SnVO4 (space group Cmmm), (010) surface | PET-MAD, on structures that it relaxed and DFT didn't (remark: on (010), O next to V, H to O) | dissociation barrier of adsorbed H₂O (MLIP, on MLIP-relaxed structures) 0.59 eV | MLIP transition-state energy for H₂O dissociation on MLIP-relaxed structures -0.63 eV | MLIP energy of adjacent coadsorbed H₂O fragments (MLIP-relaxed structures) -0.73 eV
Hf2AlN MAX phase (space group P63/mmc), (0001) surface | PET-MAD, on structures that it relaxed and DFT didn't (remark: on the Al side of (0001), nearest to Al) | dissociation barrier of adsorbed H₂O (MLIP, on MLIP-relaxed structures) 0.43 eV | MLIP transition-state energy for H₂O dissociation on MLIP-relaxed structures -0.35 eV